Simulation summary

Crystal & System & Method & Calculated band gap [eV] \\
\hline
orthorhombic Al$_2$W$_3$O$_{12}$ & spin-unpolarized & DFT (r2SCAN) & 5.03 \\